At the r2SCAN with HSE06 band edges level, interstitial Pd in rhombohedral BaTiO3 (R3m) (remark: a lower state may be missing; less sure for a partly filled d or f shell; a charge may not be stable; the host's gap is unsure) shows a trap level Et − Ev (+1/0) of 3.08 eV and a trap depth Ec − Et (+1/0) of 0.88 eV. At the DD-r2SCAN level, a N atom occupying a C lattice site paired with a Si monovacancy in 4H-silicon carbide (hexagonal C site plus cubic (k) Si site, M(q = -2) = 1 μ_B, M(q = -3) = 0 μ_B) shows a trap level Et − Ev (-2/-3) of 2.87 eV and a trap depth Ec − Et (-2/-3) of 0.63 eV. At the dielectric-dependent range-separated hybrid r2SCAN level, Cr adsorbed on free-standing monolayer 1T-HfS2 (remark: such values missed their lab check) shows a trap level Et − Ev (0/-1) of 2.65 eV, a trap depth Ec − Et (0/-1) of 0.41 eV and a CTL (0/-1) w.r.t. vacuum of -4.85 eV. At the HISS level, an Ir atom occupying an In lattice site in cubic indium oxide (6-fold O-coordinated In site, mean distance 2.18 Å, total magnetic moment 1 μB for q = +1 and 0 μB for q = 0) (remark: this method missed its lab check) shows a trap level Et − Ev (+1/0) of 2.56 eV and a trap depth Ec − Et (+1/0) of 0.98 eV. At the HSE06 hybrid DFT level, a S atom occupying an O lattice site paired with a Zr atom occupying a Si lattice site in low quartz (silica) (most stable geometry for each charge state) (remark: not checked against measurements) shows a trap level Et − Ev (+2/+1) of 1.48 eV. According to HSE06 hybrid DFT, Pt on a lattice site paired with a Si self-interstitial in silicon (net spin moment: 1 μB for charge +1, 0 μB for charge 0) (remark: it has rearranged away from the named sites) has a trap level Et − Ev (+1/0) of 0.03 eV and a trap depth Ec − Et (+1/0) of 1.11 eV. At the r2SCAN+rVV10 with HSE06 band edges level, interstitial Cr in Al2SbAs (P-4m2) (an ordered alloy) (remark: a lower state may be missing; spin-orbit coupling matters here, and is left out; less sure for a partly filled d or f shell) shows a trap level Et − Ev (+2/+1) of 0.35 eV and a trap depth Ec − Et (+2/+1) of 0.98 eV. At the DD-RSH-CAM level, a F atom occupying a P lattice site in zinc-blende boron phosphide (remark: a charge may not be stable) shows a trap level Et − Ev (+2/+1) of 0.08 eV and a trap depth Ec − Et (+2/+1) of 1.87 eV. At the r2SCAN meta-GGA level, Pd on Ti's site in rutile TiO2 (P42/mnm) (net spin 1 μB at charge -1 and 2 μB at charge -2) (remark: depends on the cell's size; this method missed its lab check) shows a trap level Et − Ev (-1/-2) of 1.49 eV and a trap depth Ec − Et (-1/-2) of 0.72 eV. According to DD-RSH-CAM, Ba on Zn's site in Zn2SnO4 (P4122) (on the 4c site with 4 O neighbours at a mean 1.99 Å) (remark: the host's gap may be too wide) has a trap level Et − Ev (+2/+1) of 0.97 eV, a trap depth Ec − Et (+2/+1) of 3.81 eV, a trap level Et − Ev (+1/0) of 1.21 eV and a trap depth Ec − Et (+1/0) of 3.57 eV. At the HISS level, a Sn atom occupying a Ga lattice site paired with an O monovacancy in β-gallium oxide (C2/m, #12) (on a 6-coordinated Ga (⟨Ga–O⟩ = 2.00 Å) and a 4-coordinated O (⟨O–Ga⟩ = 2.01 Å), M = 1 μB (q = +2) and 0 μB (q = +1), metastable structure at q = +2, +1) (remark: one charge is never the lowest (negative U); the pair isn't bound at some charges; this method missed its lab check) shows a trap level Et − Ev (+2/+1) of 3.21 eV and a trap depth Ec − Et (+2/+1) of 2.18 eV. According to r2SCAN with HSE06 band edges + a polaron self-interaction correction, a Na atom occupying a Mg lattice site in MgZn3Se4 (P-43m, #215) (chemically ordered alloy) (remark: not converged with the cell's size; the host's gap may be too narrow; this method missed its lab check) has a trap level Et − Ev (0/-1) of 0.60 eV and a trap depth Ec − Et (0/-1) of 2.04 eV. At the r2SCAN meta-GGA level, a vanadium atom occupying a B lattice site in cubic boron arsenide (F-43m, #216) (net spin moment: 2 μB for charge 0, 3 μB for charge -1, metastable defect configuration for charge -1) (remark: one charge would lose its carrier to a band; this method missed its lab check) shows a trap level Et − Ev (0/-1) of 1.45 eV and a trap depth Ec − Et (0/-1) of -0.08 eV. According to rev-vdW-DF2, an out-of-plane pair of neighboring Cl_S substitutions in unsupported monolayer 2H-WS2 (remark: such values missed their lab check) has a trap level Et − Ev (0/-1) of 1.84 eV, a trap depth Ec − Et (0/-1) of 0.02 eV and a CTL (0/-1) w.r.t. vacuum of -4.09 eV. According to DD-r2SCAN, a B atom occupying a Ge lattice site in alpha-quartz germanium dioxide (net spin moment: 2 μB for charge +1, 1 μB for charge 0, metastable defect configuration for charge 0) (remark: the same atoms are lower as another defect) has a trap level Et − Ev (+1/0) of 1.64 eV and a trap depth Ec − Et (+1/0) of 6.18 eV. At the DD-RSH-CAM level, a Ni atom occupying a Sc lattice site in bixbyite scandium oxide (substitutional site 8a, coordination number 6 with O ligands, mean bond length at the site 2.12 Å) (remark: less sure for a partly filled d or f shell; the carriers may be the host's own; a charge may not be stable; the host's gap may be too wide; this method missed its lab check) shows a trap level Et − Ev (+2/0) of 1.18 eV and a trap depth Ec − Et (+2/0) of 6.10 eV. At the r2SCAN with HSE06 band edges level, a Cr atom occupying a Zr lattice site in zirconium silicate (I4_1/amd, #141) (remark: less sure for a partly filled d or f shell; the host's gap may be too narrow; this method missed its lab check) shows a trap level Et − Ev (+1/0) of 0.87 eV, a trap depth Ec − Et (+1/0) of 5.58 eV, a trap level Et − Ev (0/-1) of 1.88 eV, a trap depth Ec − Et (0/-1) of 4.57 eV, a trap level Et − Ev (-1/-2) of 4.78 eV and a trap depth Ec − Et (-1/-2) of 1.67 eV. At the DD-r2SCAN level, Ti on Si's site next to a vacancy of N in β-Si3N4 (P63/m) (on the N site with 3 Si neighbours at a mean 1.74 Å, net spin 0 μB at charge -1 and 1 μB at charge -2, in a metastable form at charge -1) shows a trap level Et − Ev (-1/-2) of 4.24 eV and a trap depth Ec − Et (-1/-2) of 2.71 eV. At the HSE06 hybrid DFT level, Re_Mo–H_ad defect pair in a free-standing trigonal-prismatic (2H) MoSe2 monolayer (remark: the same atoms are lower as another defect; a charge is only barely stable; such values missed their lab check) shows a trap level Et − Ev (+2/+1) of 0.13 eV, a trap depth Ec − Et (+2/+1) of 1.84 eV and a CTL (+2/+1) w.r.t. vacuum of -5.59 eV. At the HSE06 hybrid DFT level, an Ir atom occupying a Ta lattice site in Aurivillius-phase strontium bismuth tantalate (Cmc2_1, #36) (remark: spin-orbit coupling matters here, and is left out; less sure for a partly filled d or f shell; the host's gap is unsure) shows a trap level Et − Ev (+1/0) of 1.18 eV, a trap depth Ec − Et (+1/0) of 2.58 eV, a trap level Et − Ev (0/-1) of 1.99 eV, a trap depth Ec − Et (0/-1) of 1.77 eV, a trap level Et − Ev (-1/-2) of 2.28 eV and a trap depth Ec − Et (-1/-2) of 1.48 eV. According to PBEsol on r2SCAN geometries, an additional ruthenium atom in the amorphous La2O3 matrix (ground-state site in each structural model, averaged over models) (remark: not checked against measurements; a learned potential made the glass; charge or spin leaves the guest in some cells; this method may prefer other sites) has a trap level Et − Ev (+1/0) of 2.44 eV. According to HISS, a vacancy of Ga next to interstitial F in wurtzite GaN (P63mc) (net spin 1 μB at charge -1 and 0 μB at charge -2) (remark: this method missed its lab check) has a trap level Et − Ev (-1/-2) of 2.41 eV and a trap depth Ec − Et (-1/-2) of 1.65 eV. At the HSE06 hybrid DFT level, a Zn atom occupying an Al lattice site in rhombohedral lanthanum aluminate (R-3c, #167) (most stable geometry for each charge state) (remark: not checked against measurements) shows a trap level Et − Ev (0/-1) of 0.46 eV. According to HSE06 hybrid DFT, a Sr atom occupying a W lattice site in tungsten trioxide (P2_1/c, #14) (remark: the host's gap is unsure) has a trap level Et − Ev (-2/-4) of 2.02 eV and a trap depth Ec − Et (-2/-4) of 1.14 eV.